{"formula": "N on O's site with added H near the interface of amorphous Al2O3 on ZnO(11-20)", "case": "2.3 Å into the ZnO from interface 1", "xc": "HISS", "remark": "one site in one model; not checked against measurements", "passivation reaction energy E_r (products minus reactants) using H2 molecules as the reference, with the Fermi level halfway between the ZnO band edges [eV]": -1.69}
{"formula": "O on N's site with added H near the interface of Si3N4 on the polar faces of GaN", "case": "1.4 Å into the GaN from interface 1, the Ga face, (0001), of GaN against Si3N4", "xc": "HISS", "remark": "one site in one model; its depth differs with its charge; not checked against measurements", "passivation reaction energy E_r (products minus reactants) using H2 molecules as the reference, with the Fermi level halfway between the GaN band edges [eV]": -0.58}
{"formula": "SiO2/Si(001) (model 2)", "case": "Si dangling bond (backed by three Si, a centre of the Pb family) with added H near the interface, 1.3 angstroms inside the silicon from interface 2", "xc": "HSE06", "remark": "one site in one model; a lower structure may be missing; this method missed its lab check", "energy of the passivation reaction with respect to free H2 molecules, for a Fermi level at the center of the Si bandgap (negative values exothermic) [eV]": -1.13}
{"formula": "C_O + H near the interface of amorphous SiO2 on amorphous InGaZnO4", "case": "1.7 Å into the a-InGaZnO4 from interface 1", "xc": "HISS", "remark": "one site in one model; includes a wider rearrangement of the stack; an unsure charge correction; its depth differs with its charge; the passivant doesn't stay bonded at the defect; a nearby site is lower; a lower state of another sort isn't counted; not checked against measurements", "ΔE of the passivation reaction with H2 molecules as reference, E_F = midgap of a-InGaZnO4 (ΔE < 0 exothermic) [eV]": -2.02}